Calculated properties

Within DFT-PBE, NiCoB2 (space group Pmn21) is found to have a density of states within about 0.2 eV of the Fermi energy of 0.465 states/eV per atom.

A sheet of Fe2AsI was studied in PW91, where its net spin moment equals 1.20 μ_B/atom.

AgCuMg2 (space group P4/mmm) was studied in DFT-PBE, where its lowest optical phonon frequency at Γ (imaginary shown as negative) equals 100.6 cm^-1.

Experimentally, Ta2O5 (phase not stated) has a density of 8.2 g/cm³ (given as specific gravity). tantalum(V) oxide (Ta2O5) (space group Pmmn) was studied in DFT-PBEsol, where its a-axis lattice constant equals 3.845 Å, its b equals 13.02 Å, its lattice parameter c equals 3.867 Å, its theoretical density equals 7.584 g/cm3, its average nearest-neighbour interatomic distance equals 1.930 Å and its shortest Ta–X distance (X in the first shell) equals 1.903 Å.

Within DFT-PBEsol, Sn3Si (space group P-4m2) (-0.8% [110] uniaxial strain) is found to have an atomic volume of 30.6 Å^3/atom.

LiInPCl (space group P-6m2) was studied in DFT-PBEsol, where its density of states within about 0.2 eV of the Fermi energy equals 0.889 states/eV per atom and its average Fermi velocity equals 2.249 10⁵ m/s.

Mn3SnP (space group R-3m) was studied in DFT (LDA), where its net spin moment equals 0.00 μ_B/atom.

W4Ni3 (space group Fmm2) was studied in EAM (force field) (remark: doubtful: it relaxed to a cell whose proportions differ from the given one's by over 8%; without LO-TO splitting), where its top zone-centre optical mode equals 263 cm^-1.

Within DFT-PBE, Hf2SnSiO8 (space group I-4m2) (+1% isotropic strain within the (100) plane) is found to have an effective mass of electrons of 0.56 mₑ.

Sc2GaAlN4 (space group R3m) was studied in DFT-PBE (remark: without LO-TO splitting), where its top zone-centre optical mode equals 688 cm^-1.

zinc-blende GaSb (space group F-43m) (+1.5% uniaxial strain along [110]) was studied in DFT-PBE, where its atomic volume equals 30.2 Å^3/atom.

Within DFT (LDA), Fe5Ni3 (space group Cmmm) (-2.4% biaxial strain in the (100) plane) is found to have a density of states within about 0.2 eV of the Fermi energy of 1.455 states/eV per atom, a spin polarization near the Fermi level of 10.64 %, a highest spin magnetic moment among all atomic sites of 1.639 μ_B, an E(ε) − E(0) of 20.83 meV atom⁻¹ and a mean in-plane stress (negative in compression) of -13.75 GPa.

ScGaAl4N6 (space group Cm) was studied in DFT-PBEsol, where its calculated lowest direct bandgap equals 3.377 eV.

Within DFT-PBE, Hg4S2SeTe (space group P3m1) is found to have a calculated band gap Eg of 0.00 eV.

Within DFT-PBEsol, Ti2TaVGe2Si6 (space group C2) (-2% [010] uniaxial strain) is found to have a density of states within about 0.4 eV of the Fermi energy of 0.321 states/eV per atom, an E(ε) − E(0) of 5.894 meV atom⁻¹ and a stress along the uniaxial loading direction (positive for tension) of -6.811 GPa.

Zr2NbN3 (space group P-3m1) was studied in rSCAN, where its density of states within about 0.2 eV of the Fermi energy equals 0.360 states/eV per atom.

Within DFT-PBEsol, tetragonal lead titanium oxide is found to have a calculated lowest direct bandgap of 2.176 eV.

Within DFT (LDA), AlGaB2As4 (space group P-42m) (keeping the AlGaB2P4 lattice) (remark: without LO-TO splitting) is found to have a top zone-centre optical mode of 698 cm^-1.

elemental ruthenium (Ru) was studied in rSCAN, where its density of states within about 0.2 eV of the Fermi energy equals 0.796 states/eV per atom.

cubic BaTiO3 (space group Pm-3m) (+3% uniaxial strain along [001]) was studied in DFT-PBEsol, where its E(ε) − E(0) equals 8.119 meV atom⁻¹ and its stress along the uniaxial loading direction (positive for tension) equals 6.860 GPa.

Mg6S5Te (space group P3m1) was studied in DFT-PBEsol, where its effective mass of electrons equals 0.25 mₑ.

Within DFT-PBEsol, MnCoNi6 (space group R-3m) is found to have a net spin moment of 1.01 μ_B/atom.

GeSi5N8 (space group R-3m) (at 6 GPa) was studied in AM05, where its calculated band gap Eg equals 2.45 eV.

A freestanding sheet of tellurium(I) iodide (TeI) (biaxial strain ε∥ = +0.75%) was studied in DFT (r2SCAN), where its electron affinity χ equals 4.54 eV.